Calculated properties

Crystal & Case & Method & Remark & Result \\
\hline
InGaZnO4 in the amorphous state & O atom (bonded to 1 Ga and 2 Zn; 3.88 Å from the defect) at an O vacancy holding one H (charge -1; as H on metal; the missing O was bonded to 1 In and 3 Zn; nearest metals In at 1.4 Å, Zn at 2.2 Å, Zn at 2.4 Å, Zn at 3.0 Å and In at 3.2 Å) & LAK on r²SCAN geometries & such values missed their lab check; a learned potential made the glass; metals trap two of the electrons, and in HSE06 such forms are almost never as stable as charge +1; includes a lasting rearrangement of the glass & ¹⁷O C_Q 4.50 MHz \\
a-InGaZnO (In:Ga:Zn = 1:3:2) & O atom (bonded to 2 Ga and 1 Zn; 2.50 Å from the defect) at an O vacancy holding one H (charge -1; as H on metal; the missing O was bonded to 2 In, 1 Ga and 1 Zn; nearest metals In at 2.0 Å, In at 2.2 Å, Ga at 2.2 Å, Zn at 2.3 Å and Ga at 3.5 Å) & r²SCAN & such values missed their lab check; a learned potential made the glass; metals trap two of the electrons, and in HSE06 such forms are almost never as stable as charge +1; the sign means little, as η is near 1 & ¹⁷O C_Q 3.14 MHz; EFG tensor asymmetry 0.91 \\
a-InGaZnO (In:Ga:Zn = 2:1:1) & O atom (bonded to 2 In and 1 Ga; 2.90 Å from the defect) at an O vacancy holding one H (charge +1; as H on metal; the missing O was bonded to 1 In and 2 Ga; nearest metals In at 1.9 Å, Ga at 2.4 Å, Ga at 2.7 Å, Zn at 3.2 Å and Zn at 3.3 Å) & r²SCAN & such values missed their lab check; a learned potential made the glass & ¹⁷O C_Q -4.00 MHz; EFG tensor asymmetry 0.71 \\
amorphous In-Ga-Zn oxide (In:Ga:Zn = 5:1:6) & O atom (bonded to 4 Zn; 3.30 Å from the defect) at an O vacancy (charge +2; the missing O was bonded to 2 In and 2 Zn; nearest metals In at 2.5 Å, Zn at 2.6 Å, Zn at 2.6 Å, Zn at 2.6 Å and In at 2.7 Å) & HSE06 on r²SCAN geometries & such values missed their lab check; a learned potential made the glass; the sign means little, as η is near 1 & ¹⁷O C_Q -2.52 MHz \\